optB88-vdW on rev-vdW-DF2 geometries gives an ordered monolayer of the amine C10H6F17N (R-NH2 → RNH2*, R = 1H,1H,2H,2H-perfluorodecyl) on clean copper (111) surface (remark: this kind of calculation missed its lab check) a surface density that minimises the energy per adsorbed molecule (2.6, 3.04 and 3.64 compared) of 3.04 molecules/nm².